First-principles data

Calculations on a vacancy on the Al sublattice in sapphire (Al2O3) (charge 0, spin 3/2, about C3 symmetry) with r2SCAN on HSE06 geometries (remark: the ground state is unsure) yield a total net spin on aluminum atoms of -0.04 electrons and a total net spin on oxygen atoms of 3.04 electrons.